crystal  symmetry  method  result
Cs2Po3Sn  C2/m  r2SCAN+rVV10  main component V_zz of the EFG tensor at Sn -10.3 ×10²¹ V/m²; η_Q(Sn) 0.69
YZn3Zr  Cmcm  r2SCAN  main component V_zz of the EFG tensor at Y -2.66 ×10²¹ V/m²; η_Q(Y) 0.34; main component V_zz of the EFG tensor at Zr -6.27 ×10²¹ V/m²; η_Q(Zr) 0.52; absolute value of eQV_zz/h at the zirconium nucleus 26.7 MHz; highest Zr NQR frequency 7.64 MHz